{"compound": "Ru in place of one Ni atom 4.0 Å below the Ni/Si-terminated NiSi(111) surface", "system": "axes b < a < c", "method": "r2SCAN+rVV10 on rescaled rev-vdW-DF2 geometries", "remark": "the same calculation in rev-vdW-DF2 missed its lab check on pure metals", "Ru-on-Ni substitutional formation energy E_form with chemical potentials from the elemental solids (Ni ferromagnetic) [eV]": 0.04}
{"compound": "Hf(NMe2)4 adsorbed on amorphous HfO2 with 6.7 OH per nm²", "system": "molecularly adsorbed at 0.84 per nm²", "method": "r2SCAN+rVV10", "remark": "one small patch, and a learned potential made the glass; at best metastable, as a reacted form is lower in r2SCAN+rVV10; a bond of the surface opens", "substrate deformation energy E_def,sub [eV]": 1.01, "ΔE_def of the adsorbate [eV]": 1.20, "interaction term of the adsorption energy, with adsorbate and surface in their deformed geometries [eV]": -4.36, "nonlocal dispersion contribution to the adsorption energy [eV]": -0.70}
{"compound": "Ni-site Cu in amorphous Ni50Ta50", "system": "unweighted average over sites", "method": "PBEsol on r2SCAN geometries", "remark": "the same calculation in r2SCAN missed its lab check; a learned potential made the glass; only 2 sites gave a value; sites were chosen for an easy hop of the host's atom", "activation energy of the vacancy hop relative to that of Ni itself (difference in barriers minus vacancy binding) [eV]": 0.03}
{"compound": "surface reaction AlH(ads) → Al(ads) + H(ads) on Mo(110)", "method": "harmonic transition-state theory on RPBE//rev-vdW-DF2", "decadic logarithm of the forward rate coefficient in s⁻¹ at 200 °C": 11.6, "decadic logarithm of the forward rate coefficient in s⁻¹ at 300 °C": 11.8, "decadic logarithm of the forward rate coefficient in s⁻¹ at 400 °C": 12.0, "lg(k_rev/s⁻¹) at 300 °C, site-normalised, unit coverages": 9.3}
{"compound": "adsorbed SiI3OC(CH3)(CHC(CH3)(O)) on CoSi2(110) with Co/Si termination", "method": "detailed balance with unit sticking on optB88-vdW//rev-vdW-DF2", "remark": "the same calculation in rev-vdW-DF2 missed its lab check on binding energies; a lower, chelated state may have been missed", "log10 of the thermal desorption rate constant k_des in s⁻¹ at 200 °C": -2.5, "log10 of the thermal desorption rate constant k_des in s⁻¹ at 300 °C": 1.5, "log10 of the thermal desorption rate constant k_des in s⁻¹ at 400 °C": 4.3}
{"compound": "HfSiO4-on-silicon system with (001) substrate orientation", "system": "Si atom (bonded to 1 O at 1.62 Å and 3 Si at 2.38 to 2.45 Å; 0.4 Å into the Si from the interface) in a stack", "method": "r2SCAN ΔSCF on HSE06 geometries", "remark": "atoms' shifts narrowly missed their lab check; one small model of the interface; the frozen core made Si's shifts 12% too large in test molecules", "Si 2p core-level shift with respect to the mean binding energy in the silicon interior [eV]": 0.83}
{"compound": "D022 Al3Ti(112) / 4 atomic planes of hcp Ru(0001) / D022 Al3Ti(112) junction", "system": "layers given from bottom to top, coincidence supercell of 3:13:3 surface cells, strain ≤ 2.6%, close-packed directions rotated by 19° then 19° from one crystal to the next, leads in twin orientation", "method": "r²SCAN", "remark": "this method missed its lab check; an idealized interface; it has moments that may be an artifact", "work of adhesion per unit area between ruthenium and the upper Al3Ti crystal [J/m²]": 4.10}
{"compound": "first transition state in the aqueous cleavage of the Si-N bond of SiH(NH2)2-NHSiH3 (a cluster model of hydrogen-rich nitride or polysilazane) by acid hydrolysis with H3O⁺", "system": "3 further explicit waters, etchant at 1 mol/L, associative path; at this point: Si-O forms", "method": "ωB97M-V/SMD//B3LYP-D4", "Wiberg bond index of the Si–N bond to the leaving group": 0.84, "charge of the central Si in Knizia's intrinsic atomic orbital scheme [e]": 1.51, "intrinsic atomic orbital (IAO) charge of the departing nitrogen [e]": -1.18, "Wiberg bond order (WBO) of the forming silicon–oxygen bond": 0.11}